Simulation summary

compound; theory; remark; result
a-Ga–Ge–Si–Te (14 at.% Ga, 27 at.% Ge, 13 at.% Si and 46 at.% Te); r²SCAN+rVV10; a learned potential made the glass; "harmonic heat capacity at 500 K 0.266 kJ/(kg K); harmonic heat capacity at 600 K 0.268 kJ/(kg K)"
a-In0.46Ga0.24Zn0.2Sn0.1Ox; r²SCAN+rVV10; a learned potential made the glass; "harmonic heat capacity at 500 K 0.470 kJ/(kg K); harmonic heat capacity at 600 K 0.484 kJ/(kg K)"
a-CH (atomic ratio C:H = 56:44, ρ = 1.587 g/cm³); r²SCAN+rVV10; a learned potential made the glass; "harmonic heat capacity at 100 K 0.300 kJ/(kg K); harmonic heat capacity at 150 K 0.493 kJ/(kg K); harmonic heat capacity at 200 K 0.686 kJ/(kg K); harmonic heat capacity at 250 K 0.881 kJ/(kg K); harmonic heat capacity at 300 K 1.08 kJ/(kg K); harmonic heat capacity at 400 K 1.45 kJ/(kg K)"
amorphous W55B40Ta5; r2SCAN; a learned potential made the glass; "harmonic heat capacity at 500 K 0.198 kJ/(kg K); harmonic heat capacity at 600 K 0.204 kJ/(kg K)"
a-As–Te–Se (15 at.% As, 34 at.% Te and 51 at.% Se); r²SCAN+rVV10; a learned potential made the glass; "harmonic heat capacity at 500 K 0.259 kJ/(kg K); harmonic heat capacity at 600 K 0.260 kJ/(kg K)"
a-Zr-Ba-O-N (cation ratio Zr:Ba = 90:10, N/(N+O) = 0.4); r²SCAN+rVV10; a learned potential made the glass; "harmonic heat capacity at 500 K 0.483 kJ/(kg K); harmonic heat capacity at 600 K 0.498 kJ/(kg K)"
amorphous Co89Ta11; r2SCAN; "a learned potential made the glass; some cells are partly ordered"; "harmonic heat capacity at 500 K 0.335 kJ/(kg K); harmonic heat capacity at 600 K 0.338 kJ/(kg K)"
a-Sn0.59Mg0.21Si0.2Ox; r²SCAN+rVV10; a learned potential made the glass; "harmonic heat capacity at 100 K 0.177 kJ/(kg K); harmonic heat capacity at 150 K 0.273 kJ/(kg K); harmonic heat capacity at 200 K 0.350 kJ/(kg K); harmonic heat capacity at 250 K 0.410 kJ/(kg K); harmonic heat capacity at 300 K 0.455 kJ/(kg K); harmonic heat capacity at 400 K 0.515 kJ/(kg K)"
amorphous Ta63Al24La13 oxide; r²SCAN+rVV10; a learned potential made the glass; "harmonic heat capacity at 500 K 0.395 kJ/(kg K); harmonic heat capacity at 600 K 0.410 kJ/(kg K)"
a-Hf0.5Lu0.5Ox; r²SCAN+rVV10; a learned potential made the glass; "harmonic heat capacity at 500 K 0.303 kJ/(kg K); harmonic heat capacity at 600 K 0.312 kJ/(kg K)"
amorphous In48Sn25Ga18Al9 oxide; r²SCAN+rVV10; a learned potential made the glass; "harmonic heat capacity at 100 K 0.169 kJ/(kg K); harmonic heat capacity at 150 K 0.250 kJ/(kg K); harmonic heat capacity at 200 K 0.313 kJ/(kg K); harmonic heat capacity at 250 K 0.361 kJ/(kg K); harmonic heat capacity at 300 K 0.396 kJ/(kg K); harmonic heat capacity at 400 K 0.440 kJ/(kg K)"
amorphous Sn57Zn43 oxide; r²SCAN+rVV10; a learned potential made the glass; "harmonic heat capacity at 500 K 0.477 kJ/(kg K); harmonic heat capacity at 600 K 0.492 kJ/(kg K)"
a-Ge–Te–Se (40 at.% Ge, 22 at.% Te and 38 at.% Se); r²SCAN+rVV10; a learned potential made the glass; "harmonic heat capacity at 100 K 0.207 kJ/(kg K); harmonic heat capacity at 150 K 0.243 kJ/(kg K); harmonic heat capacity at 200 K 0.259 kJ/(kg K); harmonic heat capacity at 250 K 0.268 kJ/(kg K); harmonic heat capacity at 300 K 0.274 kJ/(kg K); harmonic heat capacity at 400 K 0.279 kJ/(kg K)"
amorphous Si95Y5 oxynitride with 70% N; r²SCAN+rVV10; a learned potential made the glass; "harmonic heat capacity at 100 K 0.175 kJ/(kg K); harmonic heat capacity at 150 K 0.319 kJ/(kg K); harmonic heat capacity at 200 K 0.451 kJ/(kg K); harmonic heat capacity at 250 K 0.567 kJ/(kg K); harmonic heat capacity at 300 K 0.665 kJ/(kg K); harmonic heat capacity at 400 K 0.812 kJ/(kg K)"
amorphous Ge8S83Se9; r²SCAN+rVV10; a learned potential made the glass; "harmonic heat capacity at 100 K 0.335 kJ/(kg K); harmonic heat capacity at 150 K 0.429 kJ/(kg K); harmonic heat capacity at 200 K 0.491 kJ/(kg K); harmonic heat capacity at 250 K 0.530 kJ/(kg K); harmonic heat capacity at 300 K 0.556 kJ/(kg K); harmonic heat capacity at 400 K 0.586 kJ/(kg K)"
a-Si0.52Al0.3B0.1Ba0.08Ox; r²SCAN+rVV10; a learned potential made the glass; "harmonic heat capacity at 100 K 0.250 kJ/(kg K); harmonic heat capacity at 150 K 0.382 kJ/(kg K); harmonic heat capacity at 200 K 0.494 kJ/(kg K); harmonic heat capacity at 250 K 0.588 kJ/(kg K); harmonic heat capacity at 300 K 0.666 kJ/(kg K); harmonic heat capacity at 400 K 0.784 kJ/(kg K)"